According to r²SCAN+rVV10, Pa-3 MgTe2(100) on I4/mmm SrO2(001) has a work of separation W_sep of 0.32 J m-2, a shortest interfacial contact distance of 3.15 Å and an interface dipole of 0.34 eV.